First-principles data

According to r²SCAN, the Σ51 (772)[1-10] symmetric tilt grain boundary in bcc Mo has a shortest Mo-Mo distance of 2.42 Å.